First-principles data

Compound & Symmetry & Functional & Result \\
\hline
triclinic C$_9$H$_{10}$HoN$_3$O$_9$ & P$\bar{1}$ & r2SCAN+rVV10 & elastic constant (C44) 14.9 GPa; elastic constant (C55) 15.7 GPa; elastic constant (C66) 19.9 GPa; elastic constant (C14) 5.1 GPa; elastic constant (C15) -7.4 GPa; elastic constant (C16) 15.1 GPa \\
rhombohedral Ca$_2$MgNi$_9$ & R$\bar{3}$m & r2SCAN & magnetisation 0.25 T; spin polarisation at Fermi level -51 % \\
monoclinic Ca$_3$Ce$_2$P$_6$Th & C2/m & r2SCAN+rVV10 shifted to the HSE06 gap & refractive index at 589 nm (along b) 3.73; refractive index at 589 nm (at 4° from c) 3.06; refractive index at 589 nm (nearly perpendicular to the bc plane) 3.72 \\
tetragonal GaPt$_3$Si$_4$Y$_2$ & P$\bar{4}$m2 & r2SCAN & bulk modulus 149 GPa \\
monoclinic BaCuS$_4$Ta & P2$_1$/m & r2SCAN+rVV10 shifted to the HSE06 gap & refractive index at long wavelengths 2.46; electronic permittivity 6.06; refractive index at 589 nm 2.66; birefringence at long wavelengths 0.209; birefringence at 589 nm 0.257; onset of direct absorption at 1 per μm 2.66 eV \\
Sc5NbRu6 & Immm & r2SCAN & reflectance (450 nm) 47 %; reflectance (550 nm) 48 %; reflectance (633 nm) 48 %; reflectance (650 nm) 47 % \\
hexagonal In$_3$Ir$_2$NiY$_3$ & P$\bar{6}$2m & r2SCAN & states at Fermi level with spin-orbit coupling 0.56 per eV per atom \\
monoclinic In$_4$Sc$_3$Zn$_2$ & C2/m & r2SCAN & permittivity at 633 nm (ε1) 2.6; permittivity at 633 nm (ε2) 21 \\
hexagonal C$_2$GaHf$_4$Sn & P$\bar{6}$m2 & r2SCAN & elastic constant (C11) 295 GPa; elastic constant (C12) 75.6 GPa; elastic constant (C13) 83.6 GPa; elastic constant (C33) 277 GPa; elastic constant (C44) 106 GPa \\
SrPd4Te2 & P42/mnm & r2SCAN & states at the Fermi level 0.49 per eV per atom \\
tetragonal CdF$_2$I$_2$Tl$_2$ & I4/mmm & r2SCAN+rVV10 & mean Bader basin volume (Tl) 27.6 Å³; mean Bader basin volume (Cd) 15.5 Å³; mean Bader basin volume (I) 42.7 Å³; mean Bader basin volume (F) 13.9 Å³ \\
monoclinic Ca$_3$CuSn$_3$ & C2/m & r2SCAN & electrons per atom (filled shells, Cu 3d) 9.8; band centre from the Fermi level (filled shells, Cu 3d) -2.97 eV; electrons per atom (filled shells, Sn 5s) 1.6; band centre from the Fermi level (filled shells, Sn 5s) -7.36 eV; electrons per atom (filled shells, Sn 5p) 3.7; band centre from the Fermi level (filled shells, Sn 5p) -2.12 eV \\